DFT results

With optB88-vdW on rev-vdW-DF2 geometries, we obtain for an ordered monolayer of the thiol C12H10S (R-SH → RS* + ½ H2, R = biphenyl-4-yl) on bare Ru(0001) (3.17 molecules per nm², 1 per cell) (remark: not checked against measurements; noisy by about 0.05 eV) a bare-substrate work function of 5.32 eV.